Simulation summary

* bare c-TaN(100) (distorted), reaction Ru(dmbd)(CO)3 → C9H9O3Ru* + H* (by C-H scission, with the H going to the surface's N; Ru(dmbd)(CO)3 = tricarbonyl(2,3-dimethylbutadiene)ruthenium), A = 1.54 nm² per cell: r²SCAN+rVV10 (remark: a structure isn't fully relaxed; the ideal slab's distortion is peculiar to this cell) d_TS(H–N) of the bond formed in the reaction 1.26 Å, d_TS(C–H) of the bond cleaved in the reaction 1.53 Å, lower bound on ν_imag of the transition state 1327 cm^-1